DFT results

With optB88-vdW//rev-vdW-DF2, we obtain for SiCl₂CH₃* → CH₃* + SiCl₂* on the Mo/Si-terminated tetragonal MoSi₂(110) surface (remark: not checked against measurements) an energy of reaction with all species adsorbed separately of 0.68 eV.
Calculations on the reaction Rh(CH2CHCH2)* + H* → Rh* + CH3CHCH2* on Rh(100) with RPBE//rev-vdW-DF2 (remark: this method puts whole depositions too far uphill) yield an energy of reaction with all species adsorbed separately of 0.19 eV.
Calculations on the reaction Al(CH₃CH(CH₂)CH₃)(Cp)* → Al(Cp)* + CH₃CH(CH₂)CH₃* on Al-terminated NiAl(100) with optB88-vdW//rev-vdW-DF2 (remark: this method puts whole depositions too far uphill; an adsorbate's ring lies on the surface, and has nearly left its metal) yield an energy of reaction with all species adsorbed separately of -0.33 eV.
Calculations on the decomposition of adsorbed Al(Me-amd)Cl to adsorbed Al(Me-amd) and adsorbed Cl on RuAl(110) terminated by both Al and Ru (Me-amd: N,N'-dimethylacetamidinate) with RPBE//rev-vdW-DF2 (remark: this method puts whole depositions too far uphill) yield an energy of reaction with all species adsorbed separately of -0.23 eV.